DFT results

compound & symmetry & method & remark & result \\
\hline
CdPtSn2O6 & Cmmm, #65 & BLYP & - & volume per atom 14 Å^3/atom \\
Ti2HfNi & P4/mmm, #123 & PBEsol & - & C13 105.6 GPa; C33 176.8 GPa; C44 73.77 GPa; ħω_p (directional average) 3.802 eV; ħω_p,ab 3.929 eV; Drude plasma frequency for light polarized along c 3.535 eV \\
Ta3Ru & Pm-3n, #223 & HSE06 & doubtful: it includes the strain energy of another functional's geometry & relative energy E_rel (reference: P4/mmm structure) 47.71 meV atom⁻¹ \\
B2Cl3I3 & Pm & rVV10 & - & volume per atom 32 Å^3/atom \\